Calculations on Ni3Pt3Ge2Si (space group P-62m, No. 189) with GGA-PBEsol yield a density of states N(E) averaged over approximately E_F ± 0.2 eV of 0.286 states/eV per atom, a G_VRH of 60.19 GPa, a Hill Young's modulus E_H of 165.0 GPa, an elastic modulus C11 of 283.0 GPa, an elastic modulus C12 of 168.4 GPa and an elastic modulus C13 of 190.4 GPa. With vdW-DF3-opt2, we obtain for RuY2Si (space group Amm2, No. 38) a density of states N(E) averaged over approximately E_F ± 0.2 eV of 0.610 states/eV per atom and a mean Fermi speed of 3.063 10⁵ m/s. Calculations on In4GeS3 (space group I4/mmm, No. 139) (uniaxial [100] strain of -1%) with HSE12 yield a density of states N(E) averaged over approximately E_F ± 0.2 eV of 0.216 states/eV per atom, a strain energy of 0.697 meV/atom and an applied uniaxial stress (σ > 0 for tension) of -0.960 GPa. With vdW-DF3-opt2, we obtain for NiTaHfSi3 (space group Amm2, No. 38) a density of states N(E) averaged over approximately E_F ± 0.2 eV of 0.497 states/eV per atom. Calculations on CaCdYZn (space group P4mm) (on the lattice of CaMgYZn) with SOGGA yield a density of states N(E) averaged over approximately E_F ± 0.2 eV of 0.775 states/eV per atom and a mean Fermi speed of 3.586 10⁵ m/s. Calculations on CuIn (space group Pmma, No. 51) with HSE yield a density of states N(E) averaged over approximately E_F ± 0.2 eV of 0.214 states/eV per atom and a mean Fermi speed of 11.40 10⁵ m/s. Calculations on Ti2NbAu (space group Fm-3m) with r²SCAN+SOC yield a density of states N(E) averaged over approximately E_F ± 0.2 eV of 0.613 states/eV per atom and a mean Fermi speed of 2.710 10⁵ m/s. With r²SCAN+SOC, we obtain for PtGe2 (space group Pnnm, No. 58) (biaxially strained by -2% in the (001) plane) a density of states N(E) averaged over approximately E_F ± 0.2 eV of 0.424 states/eV per atom. Calculations on NbMo3Ru4 (space group P-6m2) with r²SCAN yield a density of states N(E) averaged over approximately E_F ± 0.2 eV of 0.930 states/eV per atom. Calculations on Ni4TaHfSi4 (space group Cmmm, No. 65) with r²SCAN+rVV10 yield a density of states N(E) averaged over approximately E_F ± 0.2 eV of 0.520 states/eV per atom. Calculations on In4Pd3Ir (space group P4/mmm, No. 123) with r²SCAN+SOC yield a density of states N(E) averaged over approximately E_F ± 0.2 eV of 0.289 states/eV per atom. With GGA-PBEsol, we obtain for Sn2WS2Se4 (space group P3m1, No. 156) a density of states N(E) averaged over approximately E_F ± 0.2 eV of 0.264 states/eV per atom.